{"formula": "orthorhombic Ti2IrRh (001) surface", "sg": "Cmcm", "case": "film thickness 4.3 Å", "xc": "r2SCAN meta-GGA", "surface formation energy [J/m²]": 2.17}
{"formula": "B82-Zr2Al", "xc": "r2SCAN meta-GGA", "formation enthalpy [eV atom⁻¹]": -0.40}
{"formula": "AuCuSnBi", "sg": "P3m1", "case": "(11-20) surface, 4.4 Å film", "xc": "r2SCAN meta-GGA", "mean nearest-neighbour distance [Å]": 2.584, "slab thickness d between the centres of the outermost atoms [Å]": 2.737, "min. internuclear distance [Å]": 2.548}
{"formula": "tetragonal NiAlNO (101) surface", "sg": "P4/nmm", "case": "film thickness 12.5 Å", "xc": "HSE06 hybrid DFT", "DOS within ~0.2 eV of EF [states/eV per atom]": 0.095}
{"formula": "orthorhombic Mg2Ir2Li3Zn", "sg": "C222", "xc": "DFT-LDA", "DOS within ~0.4 eV of EF [states/eV per atom]": 0.379}
{"formula": "tetragonal CaRhSi", "sg": "P4/nmm", "xc": "HISS", "calculated energy band gap [eV]": 0.00}
{"formula": "BaGa2Ge2", "sg": "Cmcm", "xc": "r2SCAN meta-GGA", "unit cell dimension a [Å]": 4.380, "lattice parameter b [Å]": 10.82, "unit-cell parameter c [Å]": 10.20, "theoretical density [g/cm^3]": 5.798, "mean nearest-neighbour distance [Å]": 2.706, "min. internuclear distance [Å]": 2.532}
{"formula": "tetragonal NaBe4As3", "sg": "P4/mmm", "case": "neutral As vacancy (VAs) (4-fold site), 64-atom supercell, referenced to the pure elements", "xc": "BEEF-vdW", "remark": "doubtful: it includes the strain energy of another functional's geometry", "energy of formation [eV]": 2.71}